DFT-r2SCAN predicts that Mg$_2$Pd$_8$Zn [No. 123] has a g(E$_F$) of 0.80 per eV per atom.